First-principles data

Crystal, Space group, System, Functional, Remark, Energy per atom referenced to the P63mc atomic arrangement [meV per atom]
trigonal ordered Mg0.5Cd0.5Se, P3m1, P3m1 order with 12% unlike pairs, DFT (PBEsol), doubtful: it includes the strain energy of another functional's geometry, 3.131
TaSiC2, P3m1, P3m1 order with 25% unlike pairs, DFT (PBE), doubtful: it includes the strain energy of another functional's geometry, -83.53
trigonal ZrSiC2, P3m1, P3m1 order with 25% unlike pairs, DFT (PBE), -, -64.94
trigonal In3PAs2, P3m1, P3m1 order with 33% unlike pairs, PBE+D3, -, -0.070